Q: What does BEEF-vdW on rescaled rev-vdW-DF2 geometries give for substitutional In at a top-layer Ni site of the Ni-terminated δ-Ni$_{2}$Si(100) surface (axes b < a < c, In relaxes off the site) (remark: the same calculation in rev-vdW-DF2 missed its lab check on pure metals)?
A: The energy change on moving the impurity to this site from an equivalent site 4.4 Å below the surface is -2.93 eV.

Task: estimate the HSE06 on r²SCAN geometries result for manganese on a cadmium site at an I2-type (0001) stacking fault in CdSe [P6$_{3}$mc, No. 186] (charge 0) (remark: not checked against measurements).
Answer: segregation energy at the site closest to the fault plane (negative = bound) 0.006 eV and E$_{seg}$ at the most stable site near the fault, negative for binding 0.002 eV